First-principles data

formula, space group, theory, remark, mean magnitude of the group velocity on the Fermi surface [10⁵ m/s]
MgGa₃, No. 221, MVS, doubtful, 13.11